DFT results

[r²SCAN] an O vacancy near the interface of SiO2 on Si0.5Ge0.5(001) strained to Si, 0.9 Å into the Si0.5Ge0.5 from interface 1, total charge 0, reaction: among the atoms of Si-Si + NH3, a step that breaks N-H and forms Si-H (remark: one path at one site in one model; a more direct path may be much lower; not checked against measurements): transition-state energy, ETS, with the bare neutral site and NH3 in the gas phase as the energy zero = 0.10 eV